| formula | symmetry | case | method | remark | result |
|---|---|---|---|---|---|
| trigonal Hf₃AuCu₂Zn₃ | P31m, no. 157 | - | hybrid DFT (HSE06) | - | density of states within about 0.4 eV of the Fermi level 0.463 states/eV per atom |
| triclinic ordered Sn₀.₅Ge₀.₄₃₇₅Si₀.₀₆₂₅ | P1, no. 1 | aluminum replacing tin (Al(Sn)) (site 3 of 8), 1 in 16 | DFT (LDA) | - | density of states within about 0.4 eV of the Fermi level 0.129 states/eV per atom |
| tetragonal RaMn₂Bi₂ | I4/mmm, no. 139 | neutral bismuth monovacancy (V(Bi)), 25-atom cell | DFT (PBEsol) | - | density of states within about 0.4 eV of the Fermi level 0.404 states/eV per atom; largest spin moment on one atom 3.886 μB |
| tetragonal CoSn₂ | I4/mcm, no. 140 | gold replacing cobalt (Au(Co)), 1 in 8 | DFT (r2SCAN) | - | density of states within about 0.4 eV of the Fermi level 0.476 states/eV per atom |
| trigonal VPt₃Te₈ | P-3m1, no. 164 | - | rVV10 | - | density of states within about 0.4 eV of the Fermi level 0.532 states/eV per atom; spin polarisation near the Fermi level 39.60 %; largest spin moment on one atom 1.918 μB |
| tetragonal Mg₅LaY₂ | I4/mmm, no. 139 | neutral lanthanum antisite on the yttrium site (La(Y)), 40-atom cell | hybrid DFT (HSE06) | - | density of states within about 0.4 eV of the Fermi level 0.593 states/eV per atom |
| orthorhombic BaSr₂Au₃Zn₆Ga₃ | Fmm2, no. 42 | - | hybrid DFT (HSE06) | - | density of states within about 0.4 eV of the Fermi level 0.396 states/eV per atom |
| trigonal YScAu₂Ge₂ | P3m1, no. 156 | nickel replacing gold (Ni(Au)) (7-fold site), 1 in 8 | DFT (PBEsol) | - | density of states within about 0.4 eV of the Fermi level 0.201 states/eV per atom |
| TaNb5C3 | R3 | neutral Nb vacancy (site 2 of 3), 36-atom cell | mTASK | - | density of states within about 0.4 eV of the Fermi level 0.431 states/eV per atom |
| rhombohedral Ga₅N₄As | R3m, no. 160 | - | AM05 | - | density of states within about 0.4 eV of the Fermi level 0.105 states/eV per atom |
| β-ZrSi | Cmcm, no. 63 | hafnium replacing zirconium (Hf(Zr)), 1 in 12 | rev-vdW-DF2 | - | density of states within about 0.4 eV of the Fermi level 0.345 states/eV per atom |
| rhombohedral Zn₃Ga₅ | R-3m, no. 166 | - | DFT (LDA) | doubtful | density of states within about 0.4 eV of the Fermi level 0.385 states/eV per atom |